compound & case & method & remark & energy change on moving the solute from a substitutional site in bulk Ir to the segregation site [eV] \\
\hline
Cl at the Ir(111)/TaN(0001) coincidence interface with Ta-terminated WC-type TaN & solute occupying the most compressed Ir site, one per 1.02 nm², surface cells matched 16:13, rotated by 13.9°, TaN strained 2.7% and 2.7% & r2SCAN & not checked against measurements; an idealized interface, with no sites tried inside the TaN & -0.72 \\